Calculated properties

Compound  Symmetry  Case  Functional  Result  expt.
Y5Bi4Sb  I4/m  -  r2SCAN+rVV10  elastic constant (C11) 135 GPa; elastic constant (C12) 32.0 GPa; elastic constant (C13) 17.8 GPa; elastic constant (C33) 148 GPa; elastic constant (C44) 25.4 GPa; elastic constant (C66) 39.8 GPa  -
tetragonal CoPd6Cu  P4/mmm, No. 123  -  r2SCAN  volume 14.2 Å³ per atom  -
hexagonal LaIrSb  P-62m, No. 189  recoil-free γ-ray resonance absorption by iridium-193  r2SCAN  mean isomer shift against Ir metal 0.01 mm/s  -
tetragonal Rb2SnBr5Cl  I4mm, No. 107  -  r2SCAN+rVV10  electron mass (in the ab plane) 0.36 m_e; electron mass (along c) 0.39 m_e  -
Ac(CN2)Br  P21/m  -  r2SCAN shifted to the HSE06 gap  onset of direct absorption at 1 per μm 5.26 eV; calculated onset above band gap 0.32 eV; onset of direct absorption at 10 per μm 5.44 eV; direct absorption at 589 nm 0.00 per μm; efficiency of an ideal solar cell 0.5 μm thick by direct absorption 0.0 %  -
rhombohedral Fe3Sb4O6F6  R3m, No. 160  -  HSE06  calculated least direct gap 1.84 eV; calculated band gap with spin-orbit coupling 1.80 eV  -
hexagonal LaCl3  -  -  r2SCAN+rVV10  gap slope with pressure 83.5 meV/GPa; calculated gap slope with log volume -3.06 eV; calculated least direct gap slope with log volume -1.57 eV; hydrostatic bulk modulus 36.6 GPa  bulk modulus = 30.1 GPa
rhombohedral Rb3Ce3ThSe8  R-3m, No. 166  -  r2SCAN+rVV10  electrons per atom (filled shells, Rb 4p) 6.0; band centre from the valence band top (filled shells, Rb 4p) -11.61 eV; electrons per atom (filled shells, Ce 5d) 1.7; electrons per atom (filled shells, Ce 4f) 1.2; band centre from the valence band top (filled shells, Ce 4f) -0.24 eV; electrons per atom (filled shells, Th 6d) 2.3  -